Task: estimate the r2SCAN result for Lu2O2Te (P-3m1).
Answer: magnetic moment 0.00 μB/atom

Q: What does PBEsol give for SrPd2Sn (R-3m)?
A: The magnetic moment is 0.00 μB/atom.

Task: estimate the r2SCAN result for Sm9Ga4 (I4/m) (remark: 4f moments left out).
Answer: magnetic moment 0.00 μB/atom

Q: What does r2SCAN+rVV10 give for Li3Zr2TiRh3Sn2Ge (I-4m2)?
A: The magnetic moment is 0.00 μB/atom.

In the lab, Fe2O3 (γ, Fd-3m) shows a saturation moment per atom of 0.49 μB (approximate).
Task: estimate the r2SCAN+U result for Fe₂O₃ (C2/m).
Answer: magnetic moment 0.00 μB/atom

Q: What does r2SCAN give for Li₆RhH₈ (Fm-3m)?
A: The magnetic moment is 0.00 μB/atom.

Q: What does r2SCAN give for YZnSi (P6₃/mmc)?
A: The magnetic moment is 0.00 μB/atom.

Q: What does r2SCAN give for TaNi2Zn (Fm-3m)?
A: The magnetic moment is 0.00 μB/atom.

Task: estimate the r2SCAN result for Pd₅Cu₅B₂ (F-43m).
Answer: magnetic moment 0.00 μB/atom

Task: estimate the r2SCAN result for CaHf₂N₃ (Pnma).
Answer: magnetic moment 0.00 μB/atom

Q: What does r2SCAN+rVV10 give for RbTiO(NO₃)₃ (P2₁)?
A: The magnetic moment is 0.00 μB/atom.

Task: estimate the r2SCAN result for ZnAl₂SnAs₄ (Pmn2₁).
Answer: magnetic moment 0.00 μB/atom

Task: estimate the r2SCAN+U result for pyrite-type MgO₂.
Answer: magnetic moment 0.00 μB/atom

Task: estimate the rev-vdW-DF2 result for InSbTe (Pnma).
Answer: magnetic moment 0.00 μB/atom

Task: estimate the PBEsol result for CaGe (Cmcm).
Answer: magnetic moment 0.00 μB/atom

Task: estimate the r2SCAN result for Sc2ReTc3 (P63/mmc).
Answer: magnetic moment 0.00 μB/atom

Task: estimate the r2SCAN result for Ga3Rh5O12 (R3).
Answer: magnetic moment 0.00 μB/atom

Q: What does HSE06 give for LiAlGe₂P₄ (I-4)?
A: The magnetic moment is 0.00 μB/atom.

Q: What does r2SCAN+D4 give for ThPo₅ (Cmcm)?
A: The magnetic moment is 0.00 μB/atom.

Q: What does r2SCAN give for MgTiN2 (I41/amd)?
A: The magnetic moment is 0.00 μB/atom.

Task: estimate the r2SCAN+U result for Magnéli phase Ti₇O₁₃ (remark: the magnetic order is undecided).
Answer: magnetic moment 0.05 μB/atom

Q: What does PBEsol give for CuIrTe₂ (P-3m1)?
A: The magnetic moment is 0.00 μB/atom.

Task: estimate the r2SCAN result for YAgTe₂ (P-42₁m).
Answer: magnetic moment 0.00 μB/atom

Task: estimate the r2SCAN result for SrInSn₄ (Immm).
Answer: magnetic moment 0.00 μB/atom

Q: What does r2SCAN give for alumotantite (AlTaO₄)?
A: The magnetic moment is 0.00 μB/atom.

Task: estimate the HSE06+D3 result for InS (R3m).
Answer: magnetic moment 0.00 μB/atom

Q: What does revTPSS give for NaAgSiS₃ (Cc)?
A: The magnetic moment is 0.00 μB/atom.

Q: What does r2SCAN give for Ag2CuTaTe4 (P-42m)?
A: The magnetic moment is 0.00 μB/atom.

Q: What does PBEsol give for ScGeO (P4/nmm)?
A: The magnetic moment is 0.00 μB/atom.

Task: estimate the r2SCANh result for VW₆O₁₂ (R3) (remark: the magnetic order is undecided).
Answer: magnetic moment 0.16 μB/atom

Task: estimate the r2SCAN result for SrLu₂H₄O₂ (I4/mmm).
Answer: magnetic moment 0.00 μB/atom

Task: estimate the PBEsol result for YBeSi (P63/mmc).
Answer: magnetic moment 0.00 μB/atom